DFT results

crystal	case	method	remark	core-level S 2p3/2 binding-energy shift (relative to S bonded to H and C in gaseous BuSH) [eV]
clean m-HfO2(-111)	S atom (bonded to H and C, and to Hf of the surface; donating an H bond to O) of intact adsorbed BuSH, adsorption density 0.76 nm⁻²	PBEsol ΔSCF on r²SCAN+rVV10 geometries	not checked against measurements	-0.67